First-principles data

crystal  symmetry  case  method  remark  result
rhodium metal (Rh)  #225  cleavage fracture on a (111) plane decorated with La_Rh substitutional defects, La coverage 4.0 atoms nm⁻² or 1 per 4 primitive 1×1 cells, no net cell charge, cleavage through a 2.19 Å interlayer gap  r²SCAN+rVV10 on r²SCAN geometries  the same calculation in r2SCAN missed its lab check; r2SCAN probably overstates the clean faces' magnetism  change in the relaxed work of separation per La atom (its segregation energy from the crystal to the new surface, negative if it embrittles) -3.14 eV; relative change in the relaxed work of separation (from the pure crystal's) -37.8 %
water-solvated [Zn(C<sub>7</sub>H<sub>4</sub>O<sub>3</sub>)(H<sub>2</sub>O)<sub>4</sub>] complex  -  octahedral, singlet, ligand bound by 1 carboxyl O and 1 phenolic O; ligand, in any protonation state: salicylate  B3LYP-D4/C-PCM with no outer waters  -  highest harmonic wavenumber 3832 cm-1
amorphous indium gallium zinc oxide (In:Ga:Zn = 5:1:3 in atomic ratio) with interstitial oxygen  -  q = -1, d(O–Zn) = 1.97 Å, d(O–In) = 2.13, 2.17 Å  r²SCAN  a learned potential made the glass  Bader charge of that O -0.94 e
TiSi  Pnma  Br migration by the interstitial mechanism, at rest Br takes a site of Si and pushes that atom out, in the fastest direction, along [010], under 1 bar of Br2, as if the solution stayed dilute and no compound formed  r²SCAN + harmonic transition-state theory  not checked against measurements; the lowest interstitial has a host atom off its site, which may take a high barrier to reach; in the undisturbed crystal it would dissolve less, bind to vacancies more strongly and perhaps move faster; the small cell strains the interstitial, raising its energy; the small cell strains the saddle, raising its energy; one saddle of the network is mostly a move of host atoms, with an assumed prefactor; reaching this path from the most stable site may cost more  log10 of the permeability in atoms/(m s) (100 °C) -92.1; log10 of the permeability in atoms/(m s) (400 °C) -43.5; log10 of the permeability in atoms/(m s) (800 °C) -20.9
4H-silicon carbide  -  defect pair of a Si-on-C antisite defect and a Si-on-C antisite defect, 4H polytype, charge +1, spin 1/2, on the hexagonal site of C and the hexagonal site of C, about Cs symmetry, nucleus: Si with 4 C at 1.85 to 1.90 Å, 3.72 Å from the atom with the most spin, mean of 2 alike  DD-PBE0 on HSE06 geometries  the isotropic part lacks core polarization  isotropic ²⁹Si hyperfine coupling a -5.22 MHz; axial ²⁹Si hyperfine coupling b (A∥ = a + 2b) -1.00 MHz
N diffusion along the Σ3 (110) twist grain boundary in bcc Mo  -  -  r²SCAN  this method missed its lab check  activation energy including any defect formation (along [1-12]) 1.66 eV; activation energy including any defect formation (along [1-1-1]) 1.69 eV; activation energy in the easiest direction minus the bulk's 0.87 eV; activation energy in the easiest direction minus the bulk's, plus the segregation energy -0.50 eV
Pca2₁ ZrO<sub>2</sub> with 3.12% La on cation sites and 1.56% H on anion sites  -  zero stress, one Zr<sub>31</sub>LaO<sub>63</sub>H SQS supercell, coherent switching path through the t-phase  LDA  the same calculation in r2SCAN+rVV10 missed its lab check; real films switch at far lower fields  intrinsic coercive field from the path's steepest slope (forward) 9.7 MV/cm; intrinsic coercive field from the path's steepest slope (backward) 9.0 MV/cm
amorphous InGaO_x (In/Ga = 3/1)  -  O atom (bonded to 4 In; 3.55 Å from the defect) at an O vacancy (charge +2; the missing O was bonded to 4 In; nearest metals In at 2.1 Å, In at 2.2 Å, In at 2.4 Å, In at 2.6 Å and In at 3.5 Å)  LAK on r²SCAN geometries  such values missed their lab check; a learned potential made the glass; the structure isn't a minimum in HSE06  quadrupole coupling C_Q of ¹⁷O -1.75 MHz
amorphous InGaZnO<sub>4</sub>  -  Ga atom (bonded to 4 O; 3.29 Å from the defect) at an O vacancy with one H 4.2 Å away (charge -1; as H on metal; the missing O was bonded to 2 In, 1 Ga and 1 Zn; the metals nearest to the vacant site are In at 1.6 Å, In at 2.0 Å, Zn at 2.2 Å, Ga at 3.3 Å and Ga at 3.4 Å)  LAK on r²SCAN geometries  such values missed their lab check; a learned potential made the glass; metals trap two of the electrons, and in HSE06 such forms are almost never as stable as charge +1  quadrupole coupling C_Q of ⁷¹Ga -11.7 MHz
SiH<sub>3</sub>N(CH<sub>3</sub>)<sub>2</sub>* → SiH<sub>2</sub>N(CH<sub>3</sub>)<sub>2</sub>* + H* on Si-terminated C54-TiSi<sub>2</sub>(111) with preadsorbed N(CH<sub>3</sub>)<sub>2</sub> at 3.7 nm⁻²  -  slab cell with a surface area of 1.36 nm²  r²SCAN+rVV10//rev-vdW-DF2  the same calculation in rev-vdW-DF2 missed its lab check on clean surfaces' barriers; an adsorbed state may be short-lived; it may split as it lands; the layer rearranges into a higher form than its reference, and a lower one may exist  activation barrier from the adsorbed reactant 0.58 eV
isolated W adatom on Cu(111) covered with 0.25 ML of S  -  -  transition-state theory on r²SCAN+rVV10  not checked against measurements; the added element's arrangement is assumed; the prefactor is assumed, and may be tenfold off  rate per path of hopping in the easiest direction (25 °C) 2e-18 s⁻¹; rate per path of hopping in the easiest direction (100 °C) 3.4e-12 s⁻¹; rate per path of hopping in the easiest direction (250 °C) 4.6e-05 s⁻¹
amorphous InZnO_x (In/Zn = 1/3)  -  O atom (bonded to 4 Zn; 2.54 Å from the defect) at an O vacancy with one H 3.7 Å away (charge -1; as H on metal; the missing O was bonded to 4 Zn; the metals nearest to the vacant site are Zn at 1.3 Å, Zn at 1.7 Å, Zn at 1.7 Å, Zn at 2.8 Å and In at 3.3 Å)  r²SCAN  not checked against measurements; a learned potential made the glass; it may ionize in a larger cell; metals trap two of the electrons, and in HSE06 such forms are almost never as stable as charge +1; includes a lasting rearrangement of the glass; without the cell's charged background, about 0.2 eV higher per unit of positive charge; with the core hole its sign may differ  initial-state O 1s binding-energy shift (relative to its element's mean in the defect-free film) 0.07 eV; initial-state O 1s binding-energy shift (relative to the same atom without the defect) 0.28 eV
bare GaN(10-10)  -  ordered monolayer of the phosphonic acid C11H26NO3P (R-PO(OH)2 → RPO3H* + H*, R = 11-aminoundecyl, H* on a surface anion), 3.04 molecules per nm², 1 per cell  optB88-vdW on rev-vdW-DF2 geometries  this kind of calculation missed its lab check; such changes were mostly too negative; protons moved, so the layer isn't quite the equation's product  change in work function on coating (the step in the vacuum level, with no band bending) -0.24 eV
aluminum nitride (AlN)  -  defect pair of a Li-for-Al substitution and a Ti-for-Al substitution, charge 0, spin 1/2, about Cs symmetry, nucleus: Al with 4 N at 1.87 to 1.90 Å, 1.89 Å from the atom with the most spin  DD-PBE0 on HSE06 geometries  the isotropic part lacks core polarization  isotropic ²⁷Al hyperfine coupling a -27.0 MHz; axial ²⁷Al hyperfine coupling b (A∥ = a + 2b) 1.16 MHz
GaF<sub>3</sub>(01-12) at its fivefold site  -  ligand transfer F* + SiHCl(CH3)2 → H* + SiFCl(CH3)2, which hands H to a top Ga atom (originally bonded to 5 F), 2.01 nm² slab cell  HSE06-D3(BJ)//r²SCAN+rVV10  r2SCAN+rVV10 missed its lab check on barriers; a lower path may exist  activation barrier (from the adsorbed state) 1.02 eV; transition-state energy (relative to the separated reactants) -0.07 eV; reverse barrier (from the adsorbed products) 0.68 eV
hafnium mononitride (HfN)  #225  Ir in an interstitial position  PBEsol on r²SCAN geometries  not checked against measurements; it pushes an atom of N off its site  solution energy (against bulk Ir) 9.42 eV